Computed values

According to r²SCAN, Sm3Si6N11 (P4bm) has a mean on site force constant (Sm) of 195 N/m, a mean on site force constant (Si) of 583 N/m and a mean on site force constant (N) of 376 N/m.
At the r²SCAN level, MoMn2P12 (molybdenum manganese phosphide) (C2/c, monoclinic) shows a mean on site force constant (Mo) of 298 N/m, a mean on site force constant (Mn) of 376 N/m and a mean on site force constant (P) of 232 N/m.
According to r²SCAN, YFe2Si2 (I4/mmm) has a mean on site force constant (Y) of 138 N/m, a mean on site force constant (Fe) of 149 N/m and a mean on site force constant (Si) of 184 N/m.
At the r²SCAN level, LaAgOSe (P4/nmm, tetragonal) shows a mean on site force constant (Ag) of 44 N/m, a mean on site force constant (La) of 169 N/m, a mean on site force constant (O) of 130 N/m and a mean on site force constant (Se) of 79 N/m.
At the r²SCAN level, CdSO4·H2O (P21/c) shows a mean on site force constant (Cd) of 138 N/m, a mean on site force constant (H) of 245 N/m, a mean on site force constant (S) of 1211 N/m and a mean on site force constant (O) of 393 N/m.
According to r²SCAN, Sr2TiO4 (strontium titanium oxide) (P21/c, monoclinic) has a mean on site force constant (Sr) of 114 N/m, a mean on site force constant (Ti) of 608 N/m and a mean on site force constant (O) of 183 N/m.
At the r²SCAN level, BaInGaF6 (barium indium gallium fluoride) (P3m1, trigonal) shows a mean on site force constant (Ba) of 69 N/m, a mean on site force constant (In) of 44 N/m, a mean on site force constant (Ga) of 363 N/m and a mean on site force constant (F) of 98 N/m.
According to r²SCAN, CuAl5Se8 (copper aluminum selenide) (C2, monoclinic) has a mean on site force constant (Cu) of 62 N/m, a mean on site force constant (Al) of 168 N/m and a mean on site force constant (Se) of 139 N/m.